Computed values

We ran r2SCAN with semicore states on an O atom (bonded to 1 Ga and 3 Zn at 1.92 to 2.08 Å) in a-InGaZnO4 at a low density of 5.53 g/cm³ (no defects, quench #6) (remark: such values missed their lab check; a learned potential made the glass) and found that its ¹⁷O NMR quadrupolar coupling parameter C_Q is -1.85 MHz.
When an O atom (bonded to 2 In and 1 Zn at 1.90 to 2.22 Å) in amorphous In-Ga-Zn oxide (In:Ga:Zn = 2:1:2) (defect-free, quenched sample 4) is calculated with HSE06 on r2SCAN geometries (remark: such values missed their lab check; a learned potential made the glass; the sign means little, as η is near 1), the ¹⁷O NMR quadrupolar coupling parameter C_Q is -5.81 MHz.
We ran LAK on r2SCAN geometries on an O atom (bonded to 1 In and 2 Ga; 1.89 Å from the defect) at interstitial H (charge -1; as a hydroxyl; nearest metals Zn at 2.6 Å, Ga at 2.6 Å, Ga at 2.7 Å, In at 3.3 Å and In at 3.3 Å) in amorphous In-Ga-Zn oxide (In:Ga:Zn = 1:3:2) (remark: such values missed their lab check; a learned potential made the glass; metals trap two of the electrons, and in HSE06 such forms are almost never as stable as charge +1) and found that its ¹⁷O NMR quadrupolar coupling parameter C_Q is 3.22 MHz.
We ran r2SCAN on an O atom (bonded to 2 In and 1 Zn at 1.91 to 2.09 Å) in amorphous In-Ga-Zn-O (In:Ga:Zn = 2:2:1) (no defects, quench #4) (remark: such values missed their lab check; a learned potential made the glass) and found that its ¹⁷O NMR quadrupolar coupling parameter C_Q is 5.88 MHz and its η (EFG) is 0.33.
We ran LAK on r2SCAN geometries on an O atom (neighbours Ga at 1.82 Å (which has 4 O), Zn at 2.07 Å (5 O), In at 2.10 Å (6 O); 2.65 Å from the defect) at interstitial H (charge -1; as H on metal; nearest metals In at 1.7 Å, In at 2.1 Å, In at 3.1 Å, Ga at 3.2 Å and Ga at 3.4 Å) in amorphous In-Ga-Zn-O (In:Ga:Zn = 4:1:1) (remark: such values missed their lab check; a learned potential made the glass; usually not the lowest form at this charge) and found that its ¹⁷O NMR quadrupolar coupling parameter C_Q is 5.89 MHz and its η (EFG) is 0.18.
When an O atom (bonded to 3 In and 1 Ga; to 2 In and 1 Ga without the defect; 2.80 Å from the defect) at an O vacancy holding two H (charge 0; as two H on metals; the missing O was bonded to 3 In and 1 Ga; nearest metals Ga at 1.9 Å, In at 2.2 Å, In at 2.3 Å, In at 2.5 Å and In at 3.4 Å) in amorphous In-Ga-O with In:Ga = 2:1 is calculated with HSE06 on r2SCAN geometries (remark: such values missed their lab check; a learned potential made the glass), the ¹⁷O NMR quadrupolar coupling parameter C_Q is 4.42 MHz.
We ran HSE06 on r2SCAN geometries on an O atom (bonded to 4 In at 2.15 to 2.32 Å) in amorphous In-Zn-O with In:Zn = 1:1 (no defects, quench #1) (remark: such values missed their lab check; a learned potential made the glass) and found that its ¹⁷O NMR quadrupolar coupling parameter C_Q is -3.15 MHz.
We ran LAK on r2SCAN geometries on an O atom (bonded to 1 In, 1 Ga and 1 Zn; 3.01 Å from the defect) at interstitial H (charge +1; as a hydroxyl; nearest metals Zn at 2.5 Å, Zn at 2.5 Å, In at 2.5 Å, Ga at 2.8 Å and Ga at 2.8 Å) in amorphous In-Ga-Zn-O (In:Ga:Zn = 4:2:3) (remark: such values missed their lab check; a learned potential made the glass) and found that its ¹⁷O NMR quadrupolar coupling parameter C_Q is 2.91 MHz.
We ran HSE06 on r2SCAN geometries on an O atom (bonded to 1 In, 1 Ga and 1 Zn; 2.95 Å from the defect) at interstitial H (charge -1; as a hydroxyl; nearest metals Zn at 2.5 Å, Zn at 2.6 Å, Ga at 2.7 Å, In at 2.8 Å and Ga at 3.0 Å) in amorphous In-Ga-Zn-O (In:Ga:Zn = 2:1:1) (remark: such values missed their lab check; a learned potential made the glass; the structure isn't a minimum in HSE06; metals trap two of the electrons, and in HSE06 such forms are almost never as stable as charge +1; includes a lasting rearrangement of the glass) and found that its ¹⁷O NMR quadrupolar coupling parameter C_Q is 4.18 MHz.
We ran LAK on r2SCAN geometries on an O atom (bonded to 3 In and 1 Ga; 3.30 Å from the defect) at an O vacancy holding one H (charge +1; as H on metal; the missing O was bonded to 1 In, 1 Ga and 2 Zn; nearest metals Zn at 2.0 Å, Zn at 2.0 Å, In at 2.5 Å, Ga at 2.9 Å and Ga at 3.2 Å) in amorphous In-Ga-Zn oxide (In:Ga:Zn = 3:1:2) (remark: such values missed their lab check; a learned potential made the glass) and found that its ¹⁷O NMR quadrupolar coupling parameter C_Q is 3.06 MHz.
When an O atom (bonded to 1 In, 2 Ga and 1 Zn at 1.87 to 2.61 Å) in amorphous In-Ga-Zn-O (In:Ga:Zn = 3:1:1) (no defects, quench #3) is calculated with HSE06 on r2SCAN geometries (remark: such values missed their lab check; a learned potential made the glass), the ¹⁷O NMR quadrupolar coupling parameter C_Q is 4.56 MHz.
We ran HSE06 on r2SCAN geometries on an O atom (bonded to 1 In, 1 Ga and 1 Zn; to 2 In, 1 Ga and 1 Zn without the defect; 3.15 Å from the defect) at an O vacancy holding one H (charge -1; as H on metal; the missing O was bonded to 3 In and 1 Zn; nearest metals In at 1.7 Å, Zn at 2.1 Å, In at 2.5 Å, In at 2.6 Å and In at 3.4 Å) in amorphous In-Ga-Zn-O (In:Ga:Zn = 5:1:3) (remark: such values missed their lab check; a learned potential made the glass; it may ionize in a larger cell; metals trap two of the electrons, and in HSE06 such forms are almost never as stable as charge +1) and found that its ¹⁷O NMR quadrupolar coupling parameter C_Q is 6.03 MHz.
We ran LAK on r2SCAN geometries on an O atom (bonded to 1 Ga and 2 Zn; 3.55 Å from the defect) at an O vacancy holding one H (charge +1; as H on metal; the missing O was bonded to 2 Ga and 2 Zn; nearest metals Ga at 1.7 Å, Zn at 2.5 Å, Zn at 2.7 Å, Zn at 3.4 Å and Ga at 3.6 Å) in amorphous Ga-Zn-O with Ga:Zn = 1:2 (remark: such values missed their lab check; a learned potential made the glass; includes a lasting rearrangement of the glass) and found that its ¹⁷O NMR quadrupolar coupling parameter C_Q is 5.10 MHz.